DFT results

Compound  Space group  Case  Method  Remark  Result
scheelite-type barium molybdate(VI)  No. 88  point defect Pm_{Ba}  r²SCAN with HSE06 band edges  further charges may be stable  number of unpaired spins in the +1 charge state (4f electrons not counted) 0.00; number of unpaired spins in the 0 charge state (4f electrons not counted) 1
tetragonal scheelite bismuth vanadium tetraoxide  No. 88  point defect F_{O}  r²SCAN with HSE06 band edges  -  zero-phonon line (ZPL) for hole capture at q = 0 2.20 eV; relaxation energy E_rel (hole capture, initial charge 0) 0.84 eV; mean phonon energy ħω for hole capture at q = 0 72 meV; classical energy barrier for hole capture by multiphonon emission at charge 0 0.54 eV; emission peak energy for radiative hole capture in charge state 0 1.35 eV; luminescence band width at 300 K for capture of a hole by the defect with charge 0 0.62 eV